| Crystal | Space group | Method | Result |
|---|---|---|---|
| ZrCuGa2 intermetallic | P4/mmm | DFT (r2SCAN) | calculated density 7.64 g cm⁻³; signed distance to the hull of all other phases (positive above) 23 meV per atom; cohesive energy 4.29 eV per atom; N(EF) 0.32 per eV per atom |
| IrGeAs | Pmn21 | DFT (r2SCAN) | heat of formation -0.41 eV per atom |
| ScRhPd2H2 | I-4m2 | DFT (r2SCAN) | heat of formation -0.56 eV per atom |
| LiBaSb (lithium barium antimonide) | P63/mmc | r2SCAN+rVV10 | total magnetic moment per atom 0.00 Bohr magnetons per atom |